Computed values

According to DFT-PBEsol, L12 FePt<sub>3</sub> (+0.8% biaxial strain in the (001) plane) (remark: not the ground state; doubtful) has an E<sub>MAE</sub> (easy axis > 0) of -0.136 meV/atom, a K<sub>MCA</sub> (> 0 for an easy axis) of -1.512 MJ/m³ and an orbital magnetic moment of the most magnetic element of 0.076 Bohr magnetons. Measurements on FePt3 (chemically disordered, Fm-3m) find a magnetic anisotropy constant of 0.006 MJ/m³ (film, uniaxial Ku, disordered by ion irradiation).
At the DFT-PBEsol level, Cu1 Fe1 Ni1 Pt1 [I-4m2, #119] (on the lattice of FePtPdCu) (remark: doubtful) shows an E<sub>MAE</sub> (easy axis > 0) of 0.050 meV/atom.
According to DFT-PBEsol, Fe1 Pt2 Zn1 [P4/mmm, #123] (+1.2% biaxial strain in the (001) plane) (remark: doubtful) has an E<sub>MAE</sub> (easy axis > 0) of -0.032 meV/atom and a K<sub>MCA</sub> (> 0 for an easy axis) of -0.369 MJ/m³.
According to DFT-PBEsol, Co2 Ni1 Pd3 [P3m1, #156] (remark: doubtful) has an E<sub>MAE</sub> (easy axis > 0) of 0.178 meV/atom and a K<sub>MCA</sub> (> 0 for an easy axis) of 2.236 MJ/m³.
According to DFT-PBEsol, Ni1 Pd3 [P4/nmm, #129] (remark: doubtful: the differences between the cells may be largely numerical noise or rounding) has an E<sub>MAE</sub> (easy axis > 0) of 0.006 meV/atom and a K<sub>MCA</sub> (> 0 for an easy axis) of 0.065 MJ/m³.
At the DFT (LDA) level, Co1 Pt3 [Cmmm, #65] (remark: doubtful) shows an E<sub>MAE</sub> (easy axis > 0) of 0.114 meV/atom and a K<sub>MCA</sub> (> 0 for an easy axis) of 1.327 MJ/m³. Experiment gives Co0.25Pt0.75 (alloy, disordered fcc, Fm-3m) a magnetic anisotropy constant of 0.25 MJ/m³ (perpendicular anisotropy energy, (111)-textured 200 Å-class film grown at 200 °C on Pt underlayer).
According to DFT-PBEsol, Cr1 Pt6 Zr1 [P4/mmm, #123] (remark: doubtful) has an E<sub>MAE</sub> (easy axis > 0) of 0.027 meV/atom.
At the BEEF-vdW level, AlB2-type chromium diboride (remark: doubtful) shows an E<sub>MAE</sub> (easy axis > 0) of 0.038 meV/atom, a K<sub>MCA</sub> (> 0 for an easy axis) of 0.799 MJ/m³ and an orbital magnetic moment of the most magnetic element of -0.022 Bohr magnetons.